Simulation summary

Cu (#225), substitutional-interstitial Mo-O pair (Mo on the Cu site), cell with 108 lattice sites, defect–defect distance 1.90 Å, 3 bridging host atoms, O 3-fold coordinated to Cu | r²SCAN | change in relaxation volume upon pair formation 1.9 Å³ | max. displacement of a matrix atom 0.41 Å | Mo Bader charge 0.87 e | shortest Mo-Cu interatomic distance 2.61 Å | off-center displacement of Mo 0.10 Å | O Bader charge -1.06 e